Crystal  System  Theory  Remark  C_Q(⁷¹Ga) [MHz]
amorphous InGaZnO4  Ga atom (bonded to 4 O; 3.03 Å from the defect) at an O vacancy (charge 0; the missing O was bonded to 2 In and 1 Ga; nearest metals In at 1.9 Å, In at 1.9 Å, Ga at 3.0 Å, In at 3.1 Å and Ga at 3.5 Å)  LAK on r2SCAN geometries  such values missed their lab check; a learned potential made the glass  26.7